First-principles data

Task: estimate the DLPNO-CCSD(T)/CBS//B3LYP-D4 plus ωB97M-V/SMD solvation result for the reaction in water with reactants CH3COOH and SiF3(NHSiH3) and products SiF3(OC(O)(CH3)) and SiH3(NH2) (undissociated solutes at 1 mol L⁻¹ in pure water, no explicit solvent molecules) (remark: checked against only a few measurements).
Answer: change in Gibbs energy on reaction at 25 °C 7.6 kJ mol⁻¹

Task: estimate the PBE0-D3(BJ)/SMD//B3LYP-D4 result for the aqueous reaction with reactants NH3 and Si(NH2)3(NHSiH3) and products SiH3(NH2) and Si(NH2)4 (undissociated solutes at 1 mol L⁻¹ in pure water, no explicit solvent molecules) (remark: checked against only a few measurements).
Answer: change in Gibbs energy on reaction at 25 °C 12.2 kJ mol⁻¹

Task: estimate the LC-ωPBE-D3(BJ)/SMD//B3LYP-D4 result for the aqueous reaction with reactants SiF3(CH3) and NH2OH and products CH4 and SiF3(ONH2) (undissociated solutes at 1 mol L⁻¹ in pure water, no explicit solvent molecules) (remark: checked against only a few measurements).
Answer: change in Gibbs energy on reaction at 25 °C -55.3 kJ mol⁻¹

Task: estimate the LC-ωPBE-D3(BJ)/SMD//B3LYP-D4 result for the aqueous reaction with reactants NH2OH and GeH2(SiH3)2 and products GeH2(ONH2)(SiH3) and SiH4 (undissociated solutes at 1 mol L⁻¹ in pure water, no explicit solvent molecules) (remark: checked against only a few measurements).
Answer: change in Gibbs energy on reaction at 25 °C 14.2 kJ mol⁻¹

Q: What does r2SCAN-D4/SMD//B3LYP-D4 give for the aqueous reaction with reactants NH3 and SiH(SiH3)3 and products Si(NH2)(SiH3)3 and H2 (undissociated solutes at 1 mol L⁻¹ in pure water, no explicit solvent molecules) (remark: checked against only a few measurements)?
A: The change in Gibbs energy on reaction at 25 °C is -1.9 kJ mol⁻¹.

Task: estimate the r2SCAN-D4/SMD//B3LYP-D4 result for the aqueous reaction with reactants CH3C(O)OOH and GeHF2(GeH3) and products CH3COOH and GeF2(OH)(GeH3) (undissociated solutes at 1 mol L⁻¹ in pure water, no explicit solvent molecules) (remark: checked against only a few measurements).
Answer: change in Gibbs energy on reaction at 25 °C -378.7 kJ mol⁻¹

Q: What does DLPNO-CCSD(T)/CBS//B3LYP-D4 plus ωB97M-V/SMD solvation give for the aqueous reaction with reactants HF and SiHBr(SiH3)2 and products HBr and SiHF(SiH3)2 (undissociated solutes at 1 mol L⁻¹ in pure water, no explicit solvent molecules) (remark: checked against only a few measurements; the continuum hydrates HF too weakly)?
A: The change in Gibbs energy on reaction at 25 °C is -9.2 kJ mol⁻¹.

Task: estimate the r2SCAN-D4/SMD//B3LYP-D4 result for the aqueous reaction with reactants HF and SiH(OH)2(SiH3) and products SiF(OH)2(SiH3) and H2 (undissociated solutes at 1 mol L⁻¹ in pure water, no explicit solvent molecules) (remark: checked against only a few measurements; the continuum hydrates HF too weakly).
Answer: change in Gibbs energy on reaction at 25 °C -134.8 kJ mol⁻¹

Q: What does ωB97M-V/SMD//B3LYP-D4 give for the Si(OH)3(OB(OH)2) → Si(OH)3(OP(O)(OH)2) step in water (H3PO4 consumed, B(OH)3 produced) (undissociated solutes at 1 mol L⁻¹ in pure water, no explicit solvent molecules) (remark: checked against only a few measurements)?
A: The change in Gibbs energy on reaction at 25 °C is -3.1 kJ mol⁻¹ and the electronic reaction energy ΔE is -7.0 kJ mol⁻¹.

Q: What does ωB97M-V/C-PCM//B3LYP-D4 give for the aqueous reaction with reactants H2O2 and Si(OH)3(CH2SiH3) and products H2O and Si(OH)3(OCH2SiH3) (undissociated solutes at 1 mol L⁻¹ in pure water, no explicit solvent molecules) (remark: checked against only a few measurements)?
A: The change in Gibbs energy on reaction at 25 °C is -308.7 kJ mol⁻¹.

Q: What does LC-ωPBE-D3(BJ)/SMD//B3LYP-D4 give for the aqueous HCl + Si(OH)3(OSi(OH)3) reaction that gives SiCl(OH)3 + Si(OH)4 (undissociated solutes at 1 mol L⁻¹ in pure water, no explicit solvent molecules) (remark: checked against only a few measurements)?
A: The change in Gibbs energy on reaction at 25 °C is 9.8 kJ mol⁻¹.

Q: What does PBE0-D3(BJ)/SMD//B3LYP-D4 give for the aqueous reaction with reactants Cl2 and GeH2(GeH3)2 and products GeH2Cl(GeH3) and GeH3Cl (undissociated solutes at 1 mol L⁻¹ in pure water, no explicit solvent molecules) (remark: checked against only a few measurements)?
A: The change in Gibbs energy on reaction at 25 °C is -294.6 kJ mol⁻¹.

Q: What does ωB97M-V/C-PCM//B3LYP-D4 give for the aqueous reaction with reactants H2O and Si(GeH3)(SiH3)2(SiH2OH) and products SiH2(OH)2 and SiH(GeH3)(SiH3)2 (undissociated solutes at 1 mol L⁻¹ in pure water, no explicit solvent molecules) (remark: checked against only a few measurements)?
A: The change in Gibbs energy on reaction at 25 °C is -108.3 kJ mol⁻¹.

Task: estimate the DLPNO-CCSD(T)/CBS//B3LYP-D4 plus ωB97M-V/SMD solvation result for the reaction in water with reactants H3PO4 and SiH2(SiH3)2 and products P(O)(OH)2(OSiH(SiH3)2) and H2 (undissociated solutes at 1 mol L⁻¹ in pure water, no explicit solvent molecules) (remark: checked against only a few measurements).
Answer: change in Gibbs energy on reaction at 25 °C -38.8 kJ mol⁻¹

Q: What does r2SCAN-D4/SMD//B3LYP-D4 give for the aqueous reaction with reactants H2O2 and SiH4 and products H2O and SiH3(OH) (undissociated solutes at 1 mol L⁻¹ in pure water, no explicit solvent molecules) (remark: checked against only a few measurements)?
A: The change in Gibbs energy on reaction at 25 °C is -408.1 kJ mol⁻¹.

Task: estimate the r2SCAN-D4/SMD//B3LYP-D4 result for the Sn(OH)2(CH3)(OSn(OH)2(CH3)) → Sn(OH)2(CH3)(OC(O)(CH3)) step in water (CH3COOH consumed, Sn(OH)3(CH3) produced) (undissociated solutes at 1 mol L⁻¹ in pure water, no explicit solvent molecules) (remark: checked against only a few measurements).
Answer: change in Gibbs energy on reaction at 25 °C -15.1 kJ mol⁻¹

Q: What does PBE0-D3(BJ)/SMD//B3LYP-D4 give for the reaction in water with reactants CH3COOH and Si(OH)(OSiH3)3 and products Si(OH)(OSiH3)2(OC(O)(CH3)) and SiH3(OH) (undissociated solutes at 1 mol L⁻¹ in pure water, no explicit solvent molecules) (remark: checked against only a few measurements)?
A: The change in Gibbs energy on reaction at 25 °C is 29.9 kJ mol⁻¹.

Task: estimate the LC-ωPBE-D3(BJ)/SMD//B3LYP-D4 result for the aqueous HCl + Si(NH2)3(N(SiH3)2) reaction that gives SiCl(NH2)3 + SiH3(NHSiH3) (undissociated solutes at 1 mol L⁻¹ in pure water, no explicit solvent molecules) (remark: checked against only a few measurements).
Answer: change in Gibbs energy on reaction at 25 °C -40.6 kJ mol⁻¹

Q: What does ωB97M-V/C-PCM//B3LYP-D4 give for the aqueous reaction C8H24O4Si4 (SMILES C[Si]1(C)O[Si](C)(C)O[Si](C)(C)O[Si](C)(C)O1) + H2O → Si(OH)(CH3)2(OSi(CH3)2(OSi(CH3)2(OSi(OH)(CH3)2))) (undissociated solutes at 1 mol L⁻¹ in pure water, no explicit solvent molecules) (remark: checked against only a few measurements)?
A: The change in Gibbs energy on reaction at 25 °C is 30.9 kJ mol⁻¹.

Task: estimate the ωB97M-V/C-PCM//B3LYP-D4 result for HF(aq) + Al(OH)2(OAlF(OH)(H2O))(H2O)(aq) → AlF2(OH)(H2O)(aq) + Al(OH)3(H2O)(aq) (undissociated solutes at 1 mol L⁻¹ in pure water, no explicit solvent molecules) (remark: checked against only a few measurements).
Answer: change in Gibbs energy on reaction at 25 °C -7.1 kJ mol⁻¹

Task: estimate the LC-ωPBE-D3(BJ)/SMD//B3LYP-D4 result for the reaction in water with reactants H3PO4 and Si(OH)(OSiH3)2(NHSiH3) and products Si(OH)(OSiH3)(NHSiH3)(OP(O)(OH)2) and SiH3(OH) (undissociated solutes at 1 mol L⁻¹ in pure water, no explicit solvent molecules) (remark: checked against only a few measurements).
Answer: change in Gibbs energy on reaction at 25 °C 6.2 kJ mol⁻¹

Task: estimate the r2SCAN-D4/SMD//B3LYP-D4 result for the aqueous reaction with reactants H2O2 and GeF(OH)2(OSiH3) and products GeF(OH)2(OOH) and SiH3(OH) (undissociated solutes at 1 mol L⁻¹ in pure water, no explicit solvent molecules) (remark: checked against only a few measurements).
Answer: change in Gibbs energy on reaction at 25 °C 18.2 kJ mol⁻¹

Task: estimate the r2SCAN-D4/SMD//B3LYP-D4 result for the aqueous reaction HF + [B(OH)3(OSiH3)]⁻ → [BF(OH)3]⁻ + SiH3(OH) (undissociated solutes at 1 mol L⁻¹ in pure water, no explicit solvent molecules) (remark: ωB97M-V favors borates' fluorination far too much, to judge by measurements; the continuum hydrates HF too weakly; continuum solvation is poor at so high a charge).
Answer: change in Gibbs energy on reaction at 25 °C -50.4 kJ mol⁻¹

Task: estimate the r2SCAN-D4/SMD//B3LYP-D4 result for the Ti(OH)2(OOH)(NHTi(OH)3) → Ti(OH)2(OOH)(OP(O)(OH)2) step in water (H3PO4 consumed, Ti(OH)3(NH2) produced) (undissociated solutes at 1 mol L⁻¹ in pure water, no explicit solvent molecules) (remark: checked against only a few measurements).
Answer: change in Gibbs energy on reaction at 25 °C -70.2 kJ mol⁻¹